1. Mg2GeO4 (Fd-3m, no. 227), at 9 GPa: HSE06@PBE calculated Eg^dir 5.531 eV [experiment: Mg2GeO4 (spinel, Fd-3m): optical gap 5.1 eV (film, spectroscopic ellipsometry)]